First-principles data

compound & space group & case & method & remark & energy of substitution [eV] \\
\hline
TiAg3Zn12 & P4/mmm & Au substituting for Ag (site 1 of 2), 1 in 6 & vdW-DF2 & doubtful: it includes the strain energy of another functional's geometry & -0.31 \\